DFT-r2SCAN gives an In atom (neighbours O at 2.10, 2.10, 2.12, 2.19 and 2.23 Å; nearest metal Zn at 2.98 Å; 3.66 Å from the defect) at an O vacancy holding one H (charge 0; as H on metal; the missing O was bonded to 1 In, 1 Ga and 1 Zn; nearest metals Zn at 1.9 Å, In at 2.3 Å, Ga at 3.2 Å, In at 3.7 Å and In at 3.8 Å) in low-density amorphous InGaZnO4 (5.24 g/cm³) (remark: a learned potential made the glass; it may ionize in a larger cell; this form is never the stable one in HSE06) an integrated s spin density within the atom's PAW sphere of 0.015 electrons, an α minus β p-electron population in the atom's PAW sphere of 0.003 electrons and an atomic d spin population ρd within the PAW radius of 0.000 electrons.